First-principles data

Within HSE06 on r²SCAN geometries, an O atom (bonded to 1 In, 1 Ga and 2 Zn; 2.86 Å from the defect) at interstitial H (charge -1; as a hydroxyl; nearest metals Ga at 2.5 Å, In at 2.6 Å, Zn at 2.8 Å, Zn at 2.9 Å and In at 3.1 Å) in non-crystalline InGaZnO₄ (remark: such values missed their lab check; a learned potential made the glass; it may ionize in a larger cell; metals trap two of the electrons, and in HSE06 such forms are almost never as stable as charge +1) is found to have a ¹⁷O C_Q of -1.73 MHz. An O atom (bonded to 2 In, 1 Ga and 1 Zn at 1.97 to 2.25 Å) in amorphous phase of In-Ga-Zn-O with 3:1:2 cation stoichiometry (defect-free quenched configuration #5) was studied in r²SCAN with semicore states (remark: such values missed their lab check; a learned potential made the glass), where its ¹⁷O C_Q equals 2.20 MHz.